Calculated properties

Formula, Symmetry, System, Theory, Result
Ni3Si, Pm-3m, "I trapped at a vacancy of Si, I next to 12 Ni", r2SCAN, partial charge on iodine from Bader analysis 0.03 e; V_Bader(I) 16.6 Å3
Ni, "Fm-3m, No. 225", "I in an interstitial position, ferromagnetic, most stable site, I takes a site of Ni and pushes that atom out, I next to 12 Ni, host Ni displaced off the lattice sites", RPBE, "partial charge on iodine from Bader analysis -0.03 e; V_Bader(I) 18.0 Å3; I site moment, m(I) 0.03 μB; change in total magnetic moment relative to the perfect crystal -3.1 μB"
pristine (-111) facet of m-ZrO2, -, "I atom (bonded to Hf, and to Zr of the surface; I-Hf 2.93 Å, I-surface Zr 3.20 Å) of intact adsorbed HfI4, coverage 0.75 per nm²", r2SCAN on r2SCAN+rVV10 geometries, Q_Bader of I (ground state) -0.60 e; q_Bader(I) with the core hole (hole charge included) 0.07 e; gain in QTAIM electron population of the adsorbate due to the core hole (exaggerates the charge transfer) 0.22